RPBE on rescaled r²SCAN geometries predicts that a free-standing 1 nm diameter [110] nanowire of Al (space group Fm-3m) (14 atoms per repeat) (remark: not checked against measurements) has an energy per atom relative to the bulk crystal at 0 K of 0.368 eV per atom and a (E − E_bulk)/A at 0 K (A the nominal surface area) of 0.90 J/m^2. r²SCAN gives a free-standing 0.6 nm diameter [110] nanowire of W (space group Im-3m) (8 atoms per repeat) (remark: not checked against measurements; magnetic here, unlike the bulk, perhaps spuriously) an energy per atom relative to the bulk crystal at 0 K of 2.460 eV per atom and a (E − E_bulk)/A at 0 K (A the nominal surface area) of 3.72 J/m^2. PBEsol on rescaled r²SCAN geometries gives a free-standing 2.22 nm thick (111) film of Ir (space group Fm-3m) (10 atomic layers) (remark: not checked against measurements) an energy per atom relative to the bulk crystal at 0 K of 0.213 eV per atom and a (E − E_bulk)/A at 0 K (A the nominal surface area) of 2.68 J/m^2. r²SCAN on rescaled PBEsol geometries gives a free-standing 0.93 nm diameter [111] nanowire of Pt (space group Fm-3m) (31 atoms per repeat) (remark: not checked against measurements) an energy per atom relative to the bulk crystal at 0 K of 0.901 eV per atom and a (E − E_bulk)/A at 0 K (A the nominal surface area) of 2.21 J/m^2. RPBE on rescaled r²SCAN geometries predicts that a freestanding 0.95-nm-diameter nanowire oriented along the [100] direction of RhAl (space group Pm-3m) (16 atoms per unit cell, composition Al8Rh8) (remark: not checked against measurements) has an energy per atom relative to the bulk crystal at 0 K of 0.686 eV per atom and a (E − E_bulk)/A at 0 K (A the nominal surface area) of 1.92 J/m^2. RPBE on rescaled r²SCAN geometries predicts that a freestanding 0.83 nm thick membrane with (010) surface orientation, made of NiSi (space group Pnma) (5 ML thick) (remark: not checked against measurements) has an energy per atom relative to the bulk crystal at 0 K of 0.303 eV per atom and a (E − E_bulk)/A at 0 K (A the nominal surface area) of 1.65 J/m^2. r²SCAN predicts that a free-standing 0.63 nm thick (110) film of RuAl (space group Pm-3m) (3 atomic layers) (remark: not checked against measurements) has an energy per atom relative to the bulk crystal at 0 K of 0.632 eV per atom and a (E − E_bulk)/A at 0 K (A the nominal surface area) of 2.41 J/m^2. RPBE on rescaled r²SCAN geometries gives a freestanding 1.17 nm thick membrane with (001) surface orientation, made of WSi2 (space group I4/mmm) (9 atomic layers, Si termination top and bottom, bulk-truncated d_12(Si–W) = 1.29 Å) (remark: not checked against measurements) an energy per atom relative to the bulk crystal at 0 K of 0.344 eV per atom and a (E − E_bulk)/A at 0 K (A the nominal surface area) of 2.36 J/m^2.